Simulation summary

Pd₄Al₃Ge (R3) by DFT (r2SCAN) → shear elastic modulus 70 GPa, E-modulus 183 GPa
Y₄ZnI₅ (C2/m) by r²SCAN+rVV10 → shear elastic modulus 19 GPa, E-modulus 47 GPa
La₃Rh₇Pd₂ (R3̄m) by DFT (r2SCAN) → shear elastic modulus 47 GPa, E-modulus 128 GPa
Ba₃AuIn (Pnma) by DFT (r2SCAN) → shear elastic modulus 6 GPa, E-modulus 16 GPa